DFT results

- HfO<sub>2</sub>(-111) (monoclinic, fluorinated surface, 18.3 F/nm²), reaction Hf(Me2amd)* + F* + H(Me2amd)(g) → Hf(Me2amd)2* + HF(g) (Me2amd = N,N'-dimethylacetamidinate) at a top Hf atom (originally bonded to 6 F; already out on the surface, 6.3 Å from its lattice site), reconstructed surface, 1.31 nm² cell: RPBE//r²SCAN+rVV10 (remark: not checked against measurements; includes a rearrangement of the surface; the surface has many rebuilt forms, and lower ones may exist; the surface is metastable, as it has a lower form) ligand uptake energy (negative = exothermic) 0.05 eV